DFT results

| crystal | space group | system | functional | remark | result |
|---|---|---|---|---|---|
| ZrRhP | Pnma | - | LDA | - | density of states within about 0.4 eV of the Fermi level 0.288 states/eV per atom |
| V2Pt9Zn | P4/mmm | - | N12 | - | density of states within about 0.4 eV of the Fermi level 0.927 states/eV per atom; spin polarisation near the Fermi level 36.52 %; largest spin moment on one atom 0.821 μB |
| Hf$_{2}$V$_{2}$C$_{3}$N | Pmmm | neutral vanadium vacancy (Vac$_{\mathrm{V}}$) (next to 4 C and 2 N), 32-atom cell | vdW-DF-cx | - | density of states within about 0.4 eV of the Fermi level 0.467 states/eV per atom |
| Ir$_{3}$Ga$_{2}$Al | P4/mmm | - | BEEF-vdW | doubtful: the average over energy may be far from the value at the Fermi level itself, and can even change the other way | density of states within about 0.4 eV of the Fermi level 0.405 states/eV per atom |